Computed values

- elementary step cyclo[C(CHCH₃)CHCHCHCH]* → cyclo[C(CHCH₂)CHCHCHCH]* + H* on NiSi(010) with mixed Ni/Si termination (lattice setting b < a < c): harmonic transition-state theory on rev-vdW-DF2 (remark: this method missed its lab check on barriers) lg(k_fwd/s⁻¹) at 200 °C -0.2, lg(k_fwd/s⁻¹) at 300 °C 2.0, lg(k_fwd/s⁻¹) at 400 °C 3.6, log10(k_rev/s⁻¹) at 300 °C, per site at unit coverages 1.3, log10 of the reactive sticking coefficient at 300 °C 0.0
- titanium trialuminide (I4/mmm, #139), site-exchange disorder, D0₂₂, order parameter η = 0.75, η = 1 for full order and 0 for a random solution, moments initially aligned: PBEsol (remark: relaxed without spin) approximate Ti share of the projected DOS at the Fermi level 87 %, approximate Al share of the projected DOS at the Fermi level 13 %
- alpha-quartz germanium oxide (P3₁21, #152), Y(Ge), spin-polarized, total moment 2 μB at charge state +1 and 1 μB at charge state 0: HSE06 (remark: it has rearranged away from the named sites; the same atoms are lower as another defect; the spin is unsure; such values missed their lab check) reorganisation energy λ for q = +1, starting at the q = 0 equilibrium geometry 1.03 eV, reorganisation energy λ for q = 0, starting at the q = +1 equilibrium geometry 1.81 eV
- amorphous InGaO_x (In/Ga = 2/1), In atom (with a share of the trapped electrons; neighbours O at 2.18, 2.22, 2.37, 2.38 and 2.52 Å; nearest metal Ga at 2.72 Å; 3.42 Å from the defect) at an O vacancy holding one H (charge -1; as H on metal; the missing O was bonded to 2 In and 1 Ga; nearest metals Ga at 1.9 Å, In at 2.1 Å, In at 2.3 Å, In at 3.2 Å and Ga at 3.3 Å): r2SCAN (remark: not checked against measurements; a learned potential made the glass; metals trap two of the electrons, and in HSE06 such forms are almost never as stable as charge +1; without the cell's charged background, about 0.2 eV higher per unit of positive charge; with the core hole its sign may differ) initial-state In 1s core-level shift (CLS) from the mean In binding energy in the defect-free film 0.34 eV, initial-state In 1s core-level binding energy shift relative to the same atom in the defect-free structure 0.04 eV
- As vacancy near the interface of pseudomorphic In₀.₅Ga₀.₅P on GaAs(001), 7.7 Å deep in GaAs, measured from interface 1, 4-fold coordinated by Ga: TASK (remark: one site in one model; shallow levels aren't counted; the defect moves or rebonds away from this site) q(EF = E_VBM), GaAs 1 e, charge state with the lowest formation energy for EF at the CBM of GaAs -3 e
- gas-phase abstraction Rh(EtCp)(CO)2 + NH₂ → Rh(cyclo[C(CH₂CH₂)CHCHCHCH])(CO)₂ + NH₃: transition-state theory with Eckart tunneling on ωB97M-V//ωB97X-D3(BJ) (remark: not checked against measurements) log₁₀ of the rate coefficient in cm³ molecule⁻¹ s⁻¹ at 100 °C in the high-pressure limit -17.6, log₁₀ of the rate coefficient in cm³ molecule⁻¹ s⁻¹ at 200 °C in the high-pressure limit -16.9, log₁₀ of the rate coefficient in cm³ molecule⁻¹ s⁻¹ at 300 °C in the high-pressure limit -16.4, log₁₀ of the rate coefficient in cm³ molecule⁻¹ s⁻¹ at 400 °C in the high-pressure limit -15.9
- (0001)-oriented α-Al₂O₃ with its surface hydroxylated to 15.3 bridging OH per nm², C atom (in a molecule with no bond to the surface; bonded to 3 H and N; one of 2 alike) of intact adsorbed 1,3-dimethylimidazol-2-ylidene, surface coverage 0.73 nm⁻²: r²SCAN ΔSCF on r²SCAN+rVV10 geometries C 1s binding energy (referenced to the vacuum level of the adsorbate-free surface, calibrated to one measured line) 290.96 eV
- clean m-HfO₂(001), surface Hf atom (bonded to 5 O, and to F of the adsorbate; 0.9 Å below the adsorbate-free surface's top heavy atom; one of 2 alike) beside reacted F2 (split into 2 × F (on Hf)), surface coverage 0.95 nm⁻²: r²SCAN ΔSCF on r²SCAN+rVV10 geometries (remark: its lab check passed, but had no case like this; the surface is metastable, as it has a lower form; other products may be lower; less sure for a transition metal in a compound) ΔBE(Hf 4f7/2) vs. the substrate peak 0.36 eV, initial-state part of BE(Hf 4f7/2) − BE(substrate Hf 4f7/2) 0.13 eV, final-state component of the Hf 4f7/2 CLS (referenced to the substrate line) 0.23 eV
- rutile tin(IV) oxide, Cuᵢ, defect charge +2, spin moment 1 μB, n_def = 1×10²⁰ cm⁻³, scattering by free carriers excluded, direction-averaged: HSE06 (partly with r²SCAN force constants) + T-matrix and Boltzmann transport (remark: the same calculation in r2SCAN missed its lab check on dopants that give free carriers; the defect's scattering is probably a little low; leaves out scattering by the defect's spin or reorientation) lattice thermal conductivity at 300 K with defect scattering from force-constant changes only (defect mass neglected) 30.7 W/m-K
- ordered Mg₀.₅Zn₀.₅O (Pmc2₁, #26), Hᵢ, ordered phase of the alloy: DD-RSH-CAM distance between H and its nearest neighbor O in the +1 charge state 0.94 Å, distance between H and its nearest neighbor Zn in the -1 charge state 1.79 Å
- wurtzite ZnO(10-10) fluorinated to 11.9 F/nm², N atom (bonded to 2 C, and to Zn of the surface) of intact adsorbed pyridine, surface coverage 0.75 nm⁻²: r²SCAN ΔSCF on r²SCAN+rVV10 geometries (remark: its lab check passed, but had no case like this; the surface is metastable, as it has a lower form; a bond of the surface opens) N 1s binding energy (referenced to the vacuum level of the adsorbate-free surface, calibrated to one measured line) 406.52 eV
- gallium monoarsenide, As(Ga)-Zn(Ga) associate, net charge +1 e: r2SCAN (remark: such values missed their lab check; one k-point can split like atoms by about 0.3 eV) As 3d binding energy shift relative to defect-free bulk in the initial-state approximation (single atom 1.4 Å from the defect centre) 0.75 eV, As 3d binding energy shift relative to defect-free bulk in the initial-state approximation (single atom 2.0 Å from the defect centre) 2.39 eV, mean As 3d BE shift vs. defect-free bulk in the initial-state approximation (2 atoms 3.2 Å from the defect centre, lower-valued of 2 groups at this distance) -0.13 eV, initial-state As 3d core-level binding energy shift relative to the pristine crystal, averaged over 2 atoms at 3.2 Å from the defect center (higher value of 2 inequivalent site types at that distance) 1.00 eV, As 3d binding energy shift relative to defect-free bulk in the initial-state approximation (single atom 4.2 Å from the defect centre) -0.13 eV, As 3d binding energy shift relative to defect-free bulk in the initial-state approximation (single atom 4.3 Å from the defect centre) 1.01 eV
- Nb_4 on clean Ge(100)-p(2×2) with buckled dimers, before reaction with the surface: PBEsol (remark: the same calculation in r2SCAN+rVV10 missed its lab check; an atom lies within the surface; may include a change of the surface itself; the flat form isn't level) flat-lying to heaped or upright conversion energy 0.84 eV
- interstitial oxygen near the HfSiO₄/Si(001) heterointerface, 0.8 Å into the Si from interface 2, the lower (001) face of Si against HfSiO4, bonded to 2 Si at charge 0, bonded to 1 Hf + 1 Si at charge -2: HSE06 (remark: one site in one model; one charge is only metastable; includes a wider rearrangement of the stack; the defect moves or rebonds away from this site; its depth differs with its charge; this method missed its lab check) -1/-2 trap level above the valence band edge of amorphous HfSiO₄ 3.29 eV, (-1/-2) charge transition level below the CBM of amorphous HfSiO₄ 2.61 eV
- reconstructed amorphous InGaZnO₄ with OH, then OH replaced by Br at 5.2 per nm², recoil ejection of GaBr from the surface, kick along the outward normal to the group GaBr as a whole with ligands that it shared with its neighbours, which has 4 Ga-O and 1 Br-In bonds to the surface and whose Ga lies 2.33 Å below the highest atom, 1.16 nm² cell at 0 K, one trajectory after a recoil of 16.91 eV, the departing fragment being the kicked atoms with any ligands that hung on them, less any that have broken away: r²SCAN molecular dynamics (remark: a learned potential made the glass) surface-normal kinetic energy of the escaping fragment at 98.8 fs 4.80 eV, surface-normal kinetic energy of the escaping fragment at 119.8 fs 4.01 eV, surface-normal kinetic energy of the escaping fragment at 143.8 fs 2.90 eV, surface-normal kinetic energy of the escaping fragment at 170.14 fs 2.37 eV, surface-normal kinetic energy of the escaping fragment at 206.33 fs 1.04 eV, surface-normal kinetic energy of the escaping fragment at 258.88 fs 0.62 eV
- one Ir interstitial in carbon-doped oxide (SiCOH) with one in four bridges being CH₂, εF = Eg/2, referenced to the VBM: PBEsol on r²SCAN geometries (remark: not checked against measurements; the glass is a bond-switching model) charge state with the lowest formation energy 0.00 e
- Ti on Pd's site in amorphous Pd80Si20, mean over sites: RPBE on r²SCAN geometries (remark: not checked against measurements; a learned potential made the glass; sites were chosen for an easy hop of the host's atom) binding energy to a neighboring Pd vacancy (positive = attractive) -0.14 eV, hopping barrier to a neighbouring vacant Pd site 0.39 eV
- surface reaction HCOO_ads → HCO_ads + O_ads on single-crystal Rh(100): r²SCAN+rVV10//rev-vdW-DF2 (remark: the same calculation in rev-vdW-DF2 missed its lab check) activation energy (Ea) relative to the adsorbed reactant state 0.90 eV
- ZrSi2 (Cmcm), dissolved Ir, rich limits set by the pure elements or spontaneous vacancies, ignoring other compounds: r2SCAN (remark: this method missed its lab check; this route is in doubt) equilibrium activation energy Q for diffusion via Zr vacancies in the Zr-rich limit, measured from its lowest-energy site 9.94 eV, activation energy for Zr-vacancy-mediated diffusion at equilibrium under Si-rich conditions, referenced to the most stable site 6.77 eV
- cubic BN, B-site Cu, charge state -1, 1 unpaired electron: r2SCAN (remark: rough, as its electronic state depends on the k-points; the force constants are rough) spring constant along the Cu–N axis for each of the 4 nearest N atoms 16.6 eV/Å²
- amorphous InGaZnO_x (In/Ga/Zn molar ratio 2/1/2), In atom (bonded to 5 O; 3.30 Å from the defect) at an O vacancy (charge 0; the missing O was bonded to 1 In, 1 Ga and 1 Zn; nearest metals Ga at 1.6 Å, In at 1.6 Å, Zn at 2.0 Å, In at 3.3 Å and Zn at 3.4 Å): r2SCAN (remark: such values missed their lab check, which had only other elements; a learned potential made the glass) indium-115 quadrupolar coupling C_Q -208 MHz, electric field gradient asymmetry parameter 0.54
- Be at the Σ3 (111)[1-10] symmetric tilt grain boundary of bcc Mo, one solute per 0.69 nm² of boundary area: r2SCAN (remark: this method missed its lab check) lowest segregation energy, referenced to a substitutional site in bulk Mo (negative values favour segregation) -1.39 eV
- hydroxylated anatase TiO2(001), with 4.7 terminal OH per nm², Cl atom (bonded to Si, and to Ti of the surface; one of 2 alike) of intact adsorbed SiCl4, coverage 0.78 per nm²: PBEsol ΔSCF on r²SCAN+rVV10 geometries (remark: its lab check passed, but had no case like this; the real surface's full reconstruction is left out) Cl 2p3/2 binding energy (referenced to the vacuum level of the adsorbate-free surface, calibrated to one measured line) 204.66 eV
- aluminium (Fm-3m, #225), (111) cleavage with Hf replacing Al atoms at the fracture plane, 3.63 Hf atoms/nm² (1 per 4 primitive in-plane cells), charge-neutral supercell, cleavage plane between atomic layers 2.30 Å apart, Hf in the crystal prior to cleavage: r2SCAN (remark: estimated from the stress that remains) elongation along the sheet normal 0.21 Å